Calculated properties

Te_Ga point defect in suspended monolayer GaTe / dielectric-dependent range-separated hybrid r2SCAN / highest thermodynamically stable charge state 1 e / minimum stable charge state -1 e
(0001) face of AlN with NH2 on three quarters of the surface aluminum atoms and NH3 on the remainder, after MoOCl4 converts one N-H* site to N-MoOCl3* with loss of HCl, reaction MoOCl3* + H2 → MoHOCl2* + HCl, at a gas pressure of 10 Pa, in a 1.00 nm² simulation cell / transition-state theory on r2SCAN+rVV10 (remark: not checked against measurements; the polar slab has an unscreened field; the precursor's own reaction is doubtful; the reference surface relaxed to a lower form) / common logarithm of the net per-site reaction rate in s⁻¹ at 150 °C, competition from other reactions ignored -11.0 / common logarithm of the net per-site reaction rate in s⁻¹ at 250 °C, competition from other reactions ignored -7.8 / common logarithm of the net per-site reaction rate in s⁻¹ at 350 °C, competition from other reactions ignored -5.7 / common logarithm of the net per-site reaction rate in s⁻¹ at 450 °C, competition from other reactions ignored -4.3
reaction Ru(cyclo[C(CH2CH2)CHCHCHCH])(dmpd)* → Ru(dmpd)* + cyclo[C(CH2CH2)CHCHCHCH]* on Ru(10-11), dmpd: 2,4-dimethylpentadienyl / harmonic transition-state theory on rev-vdW-DF2 (remark: this method missed its lab check on barriers) / log10 of the forward rate constant in s⁻¹ at 200 °C 10.0 / log10 of the forward rate constant in s⁻¹ at 300 °C 10.5 / log10 of the forward rate constant in s⁻¹ at 400 °C 10.9 / log10 of the reverse rate constant in s⁻¹ at 300 °C, per site at unit coverages 7.8
gaseous HCOCl, name: formyl chloride / CCSD(T)//ωB97X-D3(BJ) (remark: not checked against measurements) / adiabatic electron affinity (AEA) with the anion as a loose complex of fragments 0.65 eV / VDE (anion optimizes to a loose complex of fragments) 3.36 eV
Al_Hf defect at the head-to-tail 90° (011) domain wall in Pca21 HfO2, twin law (a,c,b) exchanging the b and c axes, defect in the -1 charge state at (0.5, 0.5, 0) of the nonpolar parent structure, one every 74 Å² of wall, wall migration path keeping each O in its own cation tetrahedron / r2SCAN on r2SCAN+rVV10 geometries (remark: not checked against measurements) / Eb of the pristine domain wall (same wall area) 0.064 eV
bare Mo(110), N atom (in C10H24MoN3; bonded to 2 C and Mo) of reacted Mo(NtBu)2(NMe2)2 (split into C10H24MoN3 (on Mo) and C2H6N (on Mo)), coverage 0.65 per nm² / PBEsol ΔSCF on r2SCAN+rVV10 geometries (remark: its lab check passed, but had no case like this; other products may be lower) / binding energy of the N 1s photoemission line (zero at the Fermi level, calibrated using one measured line) 398.16 eV
Si4O5N2-on-silicon system with (001) substrate orientation, Si atom (bonded to 2 N at 1.63 to 1.76 Å and 2 O at 1.67 to 1.68 Å; 1.6 Å from the defect's centre; 2.8 Å into the amorphous Si4O5N2 from the interface) at an N dangling bond (backed by two Si) (charge -1; 3.8 Å into the amorphous Si4O5N2 from the interface) in a stack / PBEsol ΔSCF on HSE06 geometries (remark: atoms' shifts narrowly missed their lab check; one small model of the interface; the frozen core made Si's shifts 12% too large in test molecules) / defect-induced shift in the Si 2p binding energy of the same atom -1.54 eV / initial-state contribution to the Si 2p core-level shift relative to the same atom without the defect -1.46 eV / final-state relaxation contribution to the Si 2p BE shift vs. the same atom with no defect -0.08 eV
step c-[CH(SiH)CHCHCHCH](ad) → c-[CH(Si)CHCHCHCH](ad) + H(ad) on the Si-terminated (011) facet of MnP-structured RhSi (b < a < c) / optB88-vdW//rev-vdW-DF2 (remark: the same calculation in rev-vdW-DF2 missed its lab check) / activation barrier relative to the adsorbed reactant 0.48 eV
interstitial H in amorphous InGaZnO4 of low density (5.24 g/cm³), charge +1, as a hydroxyl whose O is bonded to Ga at 1.86 Å, Zn at 1.92 Å, with the next O 2.01 Å from H / r2SCAN meta-GGA (remark: a learned potential made the glass; this method's wavenumbers just missed their lab check) / harmonic ν(O-H) 3422 cm-1 / interatomic distance of the O–H bond 0.982 angstrom / q_Bader(H) 0.62 e
HfO2 on (0001)-oriented GaN, O atom (bonded to 1 Ga at 1.90 Å and 3 Hf at 2.10 to 2.49 Å; 0.9 Å into the amorphous HfO2 from the interface at the Ga face (0001) of GaN) in a stack / PBEsol ΔSCF on HSE06 geometries (remark: atoms' shifts narrowly missed their lab check; one small model of the interface) / core-level shift (CLS) of O 1s from its mean binding energy at interior sites of the amorphous HfO2 0.40 eV / O 1s BE shift due to initial-state effects, relative to the average BE inside the a-HfO2 layer 0.50 eV / final-state contribution to the O 1s core-level shift relative to the mean line inside the amorphous HfO2 -0.10 eV
gaseous TeMe(SiH3)⁺, doublet, cation of: methyl(silyl)tellurium / ωB97X-D3(BJ) / Hirshfeld charge of the tellurium atom 0.55 e / methyl ligand Hirshfeld charge q(Me) 0.15 e / Hirshfeld (stockholder) charge q on the silyl ligand 0.30 e / Hirshfeld spin density on Te 0.89 / Hirshfeld spin population of the methyl group 0.06 / Hirshfeld spin on the silyl ligand 0.06
amorphous In-Ga-Zn oxide (In:Ga:Zn = 5:1:3), Ga atom (neighbours O at 1.80, 1.84 and 1.91 Å; H at 1.65 Å; nearest metal Zn at 3.15 Å; 1.65 Å from the defect) at an O vacancy holding one H (charge -1; as H on metal; the missing O was bonded to 2 In, 1 Ga and 1 Zn; nearest metals Ga at 2.0 Å, In at 2.2 Å, In at 2.2 Å, Zn at 2.3 Å and In at 3.4 Å) / LAK ΔSCF on r2SCAN geometries (remark: not checked against measurements; a learned potential made the glass; it may ionize in a larger cell; metals trap two of the electrons, and in HSE06 such forms are almost never as stable as charge +1; without the cell's charged background, about 0.2 eV higher per unit of positive charge) / Ga 2p XPS binding energy shift vs. the mean over Ga atoms in the defect-free film -0.23 eV
c-silicon, vacancy–Zn complex (V(Si)–Zn(Si)), charge -2, spin 1, about C3v symmetry, nucleus: Si with 4 Si at 2.36 to 2.37 Å, 3.98 Å from the atom with the most spin, mean of 6 alike / HSE06 hybrid DFT (remark: rough, as it's sensitive to the k-mesh; the isotropic part lacks core polarization) / ²⁹Si HFC Axx (principal value of smallest magnitude) -9.77 MHz / ²⁹Si principal hyperfine coupling constant (intermediate in magnitude) -10.1 MHz / largest-magnitude principal value of the ²⁹Si hyperfine tensor -15.6 MHz
ordered In0.75Al0.25As (P-43m, no. 215), C on the Al site (C(Al)), alloy with ordered site occupancies / DD-RSH-CAM (remark: this method missed its lab check) / maximum stable charge state, q_max 1 e / lowest thermodynamically stable charge state 0.00 e
monoclinic (P21/c) HfO2 with Y on 3.12% of the cation sites, Gd on 3.12% of the cation sites and compensating vacancies on 1.56% of the O sites, stress-free, one quasi-random Hf30YGdO63 cell / DFT-LDA (remark: not checked against measurements) / orientationally averaged ε∞ 4.92
loss of CO from Rh(CO)3(NO) to give Rh(CO)2(NO) in the gas phase / B2GP-PLYP-D3(BJ)//ωB97X-D3(BJ) (remark: not checked against measurements) / bond dissociation energy at 0 K 1.57 eV
gas-phase ion-pair formation e⁻ + MoCl(OEt) → Mo(OEt)⁺ + Cl⁻ + e⁻ / r2SCAN-D4//ωB97X-D3(BJ) (remark: not checked against measurements) / thermochemical onset at 0 K 7.80 eV
protonolysis reaction WF6(g) + CH3OH(g) → W(CH3O)F5(g) + HF(g) / transition-state theory with Eckart tunneling on PW6B95-D3(BJ)//ωB97X-D3(BJ) (remark: the same calculation in ωB97M-V missed its lab check on rates) / log10(k∞/cm³ molecule⁻¹ s⁻¹) at 100 °C -21.6 / log10(k∞/cm³ molecule⁻¹ s⁻¹) at 200 °C -20.0 / log10(k∞/cm³ molecule⁻¹ s⁻¹) at 300 °C -18.9 / log10(k∞/cm³ molecule⁻¹ s⁻¹) at 400 °C -18.1
reaction TiCl* → Ti* + Cl* on Si-terminated C54-TiSi2(111) / RPBE//rev-vdW-DF2 / activation barrier relative to the adsorbed reactant 1.39 eV
amorphous In-Ga-Zn-O (In:Ga:Zn = 2:1:3), O atom (neighbours Ga at 1.79 Å (which has 4 O), In at 2.15 Å (6 O), In at 2.16 Å (6 O); 3.67 Å from the defect) at an O vacancy (charge 0; the missing O was bonded to 1 In and 2 Zn; nearest metals In at 1.2 Å, Zn at 2.3 Å, Zn at 2.4 Å, In at 3.0 Å and Zn at 3.1 Å) / LAK on r2SCAN geometries (remark: such values missed their lab check; a learned potential made the glass; includes a lasting rearrangement of the glass) / electric quadrupole coupling constant C_Q of the O-17 nucleus 3.91 MHz / quadrupolar asymmetry parameter ηQ 0.45
Mg in place of one Si atom 3.0 Å below the Si-terminated NiSi2(111) surface / RPBE on rescaled rev-vdW-DF2 geometries (remark: the same calculation in rev-vdW-DF2 missed its lab check on pure metals) / substitutional formation energy E_form (Mg supplied by solid magnesium, Si removed to solid silicon) -0.34 eV / solute segregation energy (zero at the corresponding site 4.6 Å deep, negative where this site is more stable) -0.09 eV
α-In2Se3-type monolayer of In2S3 in its polar form, the polar form is taken with its fourfold metal below and sixfold above, in an applied vertical field D/ε0, positive upward, atoms held fixed / DFT (PBEsol) (remark: not checked against measurements) / α⊥/(ε_0A) (electronic polarizability normalized by area A, slope of potential step vs. field) 7.79 angstrom
Cl-covered Ge(110), reaction P(SiH3)3(g) + Cl* → P(SiH3)2* + SiH3Cl(g) (exchange with a surface group; the two bonds swap partners) at a surface Ge atom, 1.36 nm² cell / ωB97M-V//r2SCAN+rVV10 (remark: not checked against measurements; includes a rearrangement after desorption; includes the strain of a crowded layer) / desorption energy of the gas-phase product -1.75 eV
gaseous SbClBr2⁺, doublet, cation of: dibromochloroantimony / ωB97X-D3(BJ) / zero-point vibrational energy (ZPVE) 0.078 eV
the gas-phase reaction Ru(cyclo[CHCHCHCHN])(EtCp) + SiF(OSiH3)3 → Ru(EtCp)F + Si(OSiH3)3(cyclo[NCHCHCHCH]), second reactant: a molecular model of a fluoride; surface modeled: silica / PW6B95-D3(BJ)//ωB97X-D3(BJ) (remark: not checked against measurements) / ΔHr(T = 298 K) 240.0 kJ/mol
gas-phase dissociation 4-MeOC6H4NH2 → C7H8NO (SMILES COc1ccc([NH])cc1) + H, parent molecule: 4-methoxyaniline / PBE0-D3(BJ)//ωB97X-D3(BJ) (remark: not checked against measurements) / bond dissociation energy at 0 K 3.61 eV
TiN(100) slab, initially bare, with Cl surface coverage of 1.4 atoms per square nanometre, reaction HCl(g) → Cl(surface) + 1/2 H2(g), surface area of 0.71 nm² per cell / RPBE//r2SCAN+rVV10 (remark: not checked against measurements) / coverage-averaged reaction energy, 0 → this coverage -1.36 eV
wz-GaN with a cation-site Y concentration of 8.33%, (0001) film, +1% biaxial strain, one Ga44Y4N48 SQS / r2SCAN meta-GGA (remark: not checked against measurements) / static dielectric constant in the c-plane, strain-clamped 10.50 / static dielectric tensor component ε33 at fixed strain 11.90
cassiterite (tin dioxide), P in an interstitial position (P(i)) / r2SCAN meta-GGA (remark: the spin is unsure; a lower state may be missing) / N_unpaired (q = +5) 0.0 / N_unpaired (q = +4) 1
the aqueous half-reaction [Ru(HO2)(H2O)5]³⁺ + e⁻ ⇌ [Ru(HO2)(H2O)5]²⁺, ligand, in any protonation state: peroxide / ωB97M-V/SMD//B3LYP-D4 with 12 explicit outer waters (remark: the method's mean absolute error on like measurements is 0.19 V; a ligand is largely a radical, so the oxidation state is only formal) / standard potential E° vs. SHE 1.54 V
bare Cu(111), reaction C5H7O2* + H2O → Hacac + OH* at a full inhibitor layer of acetylacetone (enol) (bound by Hacac → C5H7O2* + ½ H2; 2.7 per nm²), 1.48 nm² cell, gas at 10 Pa / transition-state theory on optB88-vdW//r2SCAN+rVV10 (remark: r2SCAN+rVV10 missed its lab check on layers' densities and losses; an upper limit; from a constrained structure, not a true saddle; includes a rearrangement of the surface; with estimated vibrations) / Arrhenius activation energy of the reaction from the adsorbed state at 250 °C 0.69 eV / log10(k/s⁻¹) from the adsorbed state at 250 °C 9.1
single K atom on freestanding pristine monolayer 1H-MoSe2 / r2SCAN+rVV10 (remark: not checked against measurements) / penetration barrier through the sheet from the landing site 8.01 eV